Computed values

When SnPb3Se4 (Cm, No. 8) is calculated with rev-vdW-DF2 (remark: doubtful: the cell and its end members may not have kept one structure), the energy relative to the composition-weighted average of SnSe and PbSe in their Pnma forms is 6.388 meV atom⁻¹.